Crystal  Symmetry  Functional  Remark  E_form [eV/atom]
MgPbSSe  R3m  SCAN  doubtful: it includes the strain energy of another functional's geometry  -1.02